DFT results

With r²SCAN, we obtain for KInC₂O₆ in R3̄, rhombohedral ((0001)-plane biaxial strain: -0.8%) a lattice constant a of 4.923 Å, a cell length c of 18.77 Å, a volumetric mass density of 3.463 g cm⁻³, a ⟨d_NN⟩ of 1.514 Å, a min. K–1NN distance of 2.707 Å and a distance from potassium to the furthest atom in its first coordination sphere of 2.707 Å. With SevenNet-0 (machine-learned potential), we obtain for V5Cr3 in R32 a v_t (polycrystal) of 2.551 km/s and a θ_D^el of 369.1 K. Calculations on In₃AlAs₂SbP in Cm, monoclinic with PBEsol+D3(BJ) (remark: doubtful: the gap is so narrow that the bands may be inverted) yield a directionally averaged hole effective mass (harmonic mean) of 0.097 m0. With r²SCAN, we obtain for Ti₂Si in Immm, orthorhombic (cell parameters taken from Ti₂Ga) an electronic density of states near the Fermi level (within about 0.2 eV) of 0.743 states/eV per atom, a mean magnitude of the group velocity on the Fermi surface of 3.334 10⁵ m/s, a directionally averaged bare plasma frequency of 4.149 eV and a (ρλ)_avg over directions of 11.77 10⁻¹⁶ Ω m². Calculations on IrAgCu₆ in P4/mmm, tetragonal with PBEsol yield a ρ(300 K) of 7 μΩ·cm. With PET-OMat-S (machine-learned potential), we obtain for AgCuZnSiSe₄ in I4̄, tetragonal a minimum optical phonon frequency ω_min at the Γ point (imaginary modes negative) of 47.37 1/cm. With PET-MAD-S 1.6+D3(BJ) (machine-learned potential), we obtain for Hg₃CdSeTe₃ in Pmm2, orthorhombic a ΔH_f of -0.3 eV/atom. Calculations on NaLiGa₂Te₄ in I4̄, tetragonal with HSE06 yield a lattice constant a of 6.726 Å, a cell length c of 11.46 Å, a volumetric mass density of 4.355 g cm⁻³ and a ⟨d_NN⟩ of 2.704 Å. With PET-OMAD-S (machine-learned potential), we obtain for MgSnPSb in I2₁2₁2₁, orthorhombic a bulk modulus B of 44 GPa. With r²SCAN, we obtain for Sr₂CAs₂BrI in Cm, monoclinic a directionally averaged hole effective mass (harmonic mean) of 0.546 m0. Calculations on NiTe5 in P2/m with r²SCAN yield an atomic volume of 29 Å3/atom. Calculations on FeMn4 in I4/m with r²SCAN yield a net magnetization of 0.0 μ_B/atom. Calculations on Au₆CdAg in Cmmm, orthorhombic with r2SCAN+D3(BJ)-ATM yield a ΔH_f of -0.1 eV/atom. With GFN1-xTB (tight binding), we obtain for ordered InP₀.₂As₀.₈ in I4̄m2, tetragonal ((001) biaxial strain, ε_∥ = +2.4%, ε_⊥ = 0) a minimum optical phonon frequency ω_min at the Γ point (imaginary modes negative) of 31.47 1/cm. With CAM-B3LYP, we obtain for AlBAs₂ in R3m, rhombohedral (-1% strain applied along the [11̄00] axis) an atomic volume of 18 Å3/atom. Calculations on Sr₃Ga₂As₄ in C2/m, monoclinic with PBEsol yield an electronic density of states near the Fermi level (within about 0.2 eV) of 0.103 states/eV per atom.